Q: What does DFT-r2SCAN give for the 96 O atoms in InGaZnO₄ in a low-density amorphous state at 4.75 g/cm³ (defect-free, quenched sample 2) (remark: not checked against measurements; a learned potential made the glass)?
A: The mean initial-state 1s binding energy of the 11 O atoms bound to 1 In and 2 Ga minus that of all O atoms is 0.09 eV, the average initial-state O 1s binding energy shift of the 18 atoms coordinated by 1 In, 1 Ga and 1 Zn relative to the overall O average is -0.09 eV, the average initial-state O 1s binding energy shift of the 5 atoms coordinated by 1 In, 1 Ga and 2 Zn relative to the overall O average is 0.47 eV, the mean initial-state 1s binding energy of the 7 O atoms bound to 1 In and 2 Zn minus that of all O atoms is -0.48 eV and the mean initial-state 1s binding energy of the 3 O atoms bound to 1 In and 3 Zn minus that of all O atoms is -0.01 eV.

Task: estimate the r2SCAN+rVV10 result for the reaction SiF4(g) → SiF3* + F* (dissociative adsorption) at the two atoms of one dimer (bare Si and bare Si) on otherwise H-covered Si(001)-2×1 (2.36 nm² cell) (remark: not checked against measurements).
Answer: E(pre-reaction complex) − E(surface) − E(gas-phase reactant) -0.28 eV and reaction energy ΔE (separated reactants → product) -1.99 eV

Q: What does RPBE//r2SCAN+rVV10 give for the etch step (*N)2(*NH)SiCl + HF(g) + NH3(g) → (*N)2(*NH)SiF + HCl(g) + NH3(g) (HF replacing Cl, with NH3 as the proton's relay) on β-Si3N4(0001) with 6.0 Cl and 6.0 NH per nm² (1.50 nm² cell) (remark: not checked against measurements)?
A: The pre-reaction coadsorption energy of the two molecules (negative values indicate binding) is -0.22 eV and the ΔE (separated reactants → separated products) is -0.74 eV.

Task: estimate the CCSD(T)//ωB97X-D3(BJ) result for the gas-phase dissociative electron attachment e⁻ + CNMe → CN + CH3⁻ (parent molecule: methyl isocyanide) (remark: not checked against measurements).
Answer: Eth (thermochemical, 0 K) 4.11 eV

Task: estimate the rev-vdW-DF2 result for the reaction Pt(PF3)4(g) + SiH3N(CH3)2(g) → PtSi(s) + HN(CH3)2(g) + 4 PF3(g) + H2(g) (remark: this method missed its lab check, putting depositions too far uphill).
Answer: reaction energy (electronic) 0.43 eV, Gibbs reaction energy at 200 °C, all gases at 1 bar each -2.60 eV, Gibbs reaction energy at 300 °C, all gases at 1 bar each -3.18 eV and Gibbs reaction energy at 400 °C, all gases at 1 bar each -3.75 eV

Task: estimate the PBEsol on r2SCAN geometries result for interstitially incorporated Li in amorphous ZrO₂ (Fermi level at mid-gap) (remark: not checked against measurements; a learned potential made the glass).
Answer: q of the most stable charge state 1 e

Task: estimate the PBE0-D3(BJ) on r2SCAN+rVV10 geometries result for one N2 molecule in fluorinated silica glass (SiOF) at 7 at.% F (simulated as Si₃₆F₈O₆₈) (at one cell's lowest site, centred 3.06 Å from the nearest atom of the undisturbed glass, closest contact N to F 3.04 Å) (remark: not checked against measurements; the glass is a bond-switching model).
Answer: insertion energy (from the gas phase, negative when bound) -0.26 eV

Q: What does r2SCAN+rVV10 give for a freestanding (100)-oriented ZrO₂ thin film 6 cation layers thick, cut from the ferroelectric orthorhombic Pca2_1 phase (polar axis c, with 2 × (O added as a peroxide) on each face per 26 Å² cell) (remark: not checked against measurements)?
A: The average Bader charge on the cations of cation plane 1, counting inwards from the surface (mean of the two sides) is 2.61 e, the average Bader charge on the cations of cation plane 2, counting inwards from the surface (mean of the two sides) is 2.68 e and the average Bader charge on the cations of cation plane 3, counting inwards from the surface (mean of the two sides) is 2.68 e.

Q: What does rev-vdW-DF2 give for the reaction Ru(EtCp)(dmpd)* + O* → Ru(EtCp)* + CH3C(CH2)CHC(CH2)(CH3)O* on Ru(10-15) (dmpd: 2,4-dimethylpentadienyl) (remark: the saddle is only one stage's, and another may be higher; a lower path, on which other bonds change too, may exist; the barrier may be far too high, as the path may not begin at the reactant's lowest pose; DFT didn't follow the whole path)?
A: The dTS(Ru-C), breaking bond is 2.22 Å, the C-O separation at the saddle point for the nascent bond is 1.76 Å, the ν‡ (magnitude of the imaginary frequency, fixed slab) is 392 cm-1, the net charge on the adsorbate at the saddle point (Bader partitioning) is -0.97 e and the ZPE correction to Ea,fwd is -0.07 eV.

Q: What does DFT-HSE06 give for H_i defect in amorphous In-Ga-Zn oxide, cation ratio In:Ga:Zn = 4:2:3 (mean over sites) (remark: a learned potential made the glass; not checked against measurements; the RPA puts such levels lower in energy; some of its traps are shallow in r2SCAN, and may ionise in a larger cell)?
A: The E_CBM - E(-1/+1) is -0.78 eV and the +1/-1 defect level depth below the conduction band edge (positive = below EC), after any hop to a lower-energy site in each charge state is -0.80 eV.

Task: estimate the r2SCAN-D4/SMD//B3LYP-D4 with no outer waters and a literature proton hydration energy result for [Sb(OH)(H₂O)₄]²⁺ = [Sb(OH)₂(H₂O)₂]⁺ + H₂O + H⁺ (aqueous) (remark: the same calculation in ωB97M-V/SMD missed its lab check; the method's mean absolute error on like measurements is 4.0 log units).
Answer: negative base-10 logarithm of the acid dissociation constant at 25 °C -8.0

Q: What does CCSD(T)//ωB97X-D3(BJ) give for the reaction of WOCl₄ with HI to form WOCl₃I and HCl in the gas phase (remark: the same calculation in ωB97M-V missed its lab check on activation energies; its basis overbinds saddles with such heavy atoms, so the barrier is probably too low)?
A: The singlet TS enthalpy relative to isolated reactants (T = 298 K) is 39.9 kJ mol⁻¹.